First-principles data

Hf<sub>5</sub>Ru<sub>3</sub> in P4/mmm
functional: HSE
bulk modulus: 173 GPa

Nb5WCo4 in P4/mmm
functional: PET-OMat-S (machine-learned potential)
remark: doubtful: it relaxed to a cell whose proportions differ from the given one's by over 8%
bulk modulus: 176 GPa

Hf<sub>2</sub>MoSiC<sub>4</sub> in P3m1, P3m1 ordering, 30% unlike pairs
functional: PET-MAD-S 1.6 (machine-learned potential)
bulk modulus: 170 GPa

Zr4GaSiC2 in P-6m2
functional: PET-OMat-S (machine-learned potential)
bulk modulus: 126 GPa

Co5Cu3 in Pmm2
functional: PET-OMat-S (machine-learned potential)
bulk modulus: 175 GPa

Sr<sub>2</sub>Ni<sub>4</sub>GeP<sub>3</sub> in Amm2
functional: MACE-MPA-0 (machine-learned potential)
bulk modulus: 39 GPa

RbCaSbBr<sub>6</sub> in P-31c
functional: PET-OMat-S (machine-learned potential)
bulk modulus: 10 GPa

Fe<sub>9</sub>Co<sub>2</sub>Pd in P4/mmm
functional: GGA-PBEsol
bulk modulus: 204 GPa

Ti<sub>2</sub>Ni<sub>4</sub>InGa in P4/mmm
functional: PET-OMat-S (machine-learned potential)
bulk modulus: 145 GPa

CaNi<sub>2</sub>Al in P4/mmm
functional: GGA-PBEsol
bulk modulus: 89 GPa

MnRhCoAl in F-43m
functional: r²SCAN
bulk modulus: 172 GPa

MgNbNi<sub>2</sub> in Fm-3m
functional: r²SCAN
bulk modulus: 159 GPa

IrCu3Al4 in Cmmm
functional: MACE-MPA-0 (machine-learned potential)
bulk modulus: 152 GPa

Sr2OsZnO6 in C2/m
functional: CHGNet 0.3.0 (machine-learned potential)
bulk modulus: 128 GPa

Sc<sub>2</sub>RePt<sub>3</sub>Si<sub>4</sub> in P-4m2
functional: MACE-MPA-0 (machine-learned potential)
bulk modulus: 172 GPa

HfCo<sub>4</sub>Ge<sub>3</sub> in I4/mmm
functional: GGA-PBEsol
bulk modulus: 193 GPa

Ir<sub>7</sub>In in Fm-3m
functional: GGA-PBEsol
bulk modulus: 337 GPa

Mn<sub>3</sub>Al<sub>5</sub> in Cmmm
functional: PET-OMat-S (machine-learned potential)
bulk modulus: 112 GPa

RbInHf<sub>2</sub>O<sub>6</sub> in P4/mmm
functional: MACE-MPA-0 (machine-learned potential)
bulk modulus: 126 GPa

CsGeH in P21/m
functional: PET-MAD-S 1.6 (machine-learned potential)
bulk modulus: 13 GPa

ZrPd2RuSi4 in Pm
functional: MACE-MPA-0 (machine-learned potential)
bulk modulus: 134 GPa

LiAgGeN2 in P-4m2
functional: DFT-LDA
bulk modulus: 120 GPa

Sc<sub>3</sub>InAlN<sub>5</sub> in R3m
functional: PET-MAD-S 1.6 (machine-learned potential)
bulk modulus: 209 GPa

BaAuZn<sub>2</sub>Si in I4mm
functional: GGA-PBEsol
bulk modulus: 73 GPa